compound; space group; method; result
tetragonal NaCdPTe₄; #82; r2SCAN; "lowest q = 0 optical phonon frequency ν_opt (minus sign if imaginary) 15.56 cm⁻¹; one-third of the trace of the high-frequency dielectric tensor 6.091; direction-averaged n(0) 2.468"
cubic ZrAgCu₄; #216; r2SCAN; lowest q = 0 optical phonon frequency ν_opt (minus sign if imaginary) 118.5 cm⁻¹